First-principles data

Task: estimate the r²SCAN+rVV10 result for BaSr5Te6 (C2/m).
Answer: formation energy -2.05 eV per atom

Task: estimate the r2SCAN result for SmBi2O4Cl (P4/mmm).
Answer: formation energy -2.20 eV per atom

Task: estimate the r²SCAN+rVV10 result for Ag2SiTe3 (Cc).
Answer: formation energy -0.06 eV per atom

Task: estimate the r²SCAN+rVV10 result for Ge2Te3 (P-31m).
Answer: formation energy -0.04 eV per atom